* Ca2ThI6 (C2/m, monoclinic): r2SCAN+rVV10 formation energy from the elements -1.51 eV per atom
* TiBeB (P63/mmc): DFT (r2SCAN) formation energy from the elements -0.59 eV per atom
* LiMnTe2 (Cm, monoclinic): DFT (r2SCAN) mean atomic volume 28.1 Å³/atom
* SiPN3 (Cc), compare: mixture: PBEsol against the same mixture energy above the competing phase assemblage at the GGA-PBEsol level 11 meV atom⁻¹
* B8O11Cl2 (Cmc21): DFT (r2SCAN) net magnetic moment μ 0.00 Bohr magnetons per atom
* LaCuO3 (R-3c), start: r²SCAN: spin-polarised G0W0@r2SCAN (with PBEsol+U's spin-orbit coupling added) G0W0 quasiparticle band gap including spin-orbit coupling (r2SCAN starting point) 1.13 eV, CBM spin splitting (G0W0+SOC, r²SCAN starting point) 0.00 eV, energy of the lowest unoccupied d level above the conduction band minimum (G0W0 on r2SCAN, with SOC) 0.00 eV
* RbSnSb (P6_3mc, hexagonal): DFT (r2SCAN) ε_∞ (r2SCAN) 9.74
* NiAl2Cl8 (C2/m, monoclinic): r2SCAN+rVV10 calculated direct band gap 2.55 eV